DFT results

CH3CH2CH2N(CH3)CH3 adsorbed on Ni/Si-terminated NiSi(010) (axes b < a < c) by rev-vdW-DF2 => minimum adsorbate–surface N–Si distance 2.12 Å, length of the longest C-C bond within the adsorbed species 1.53 Å, length of the longest C-N bond within the adsorbed species 1.51 Å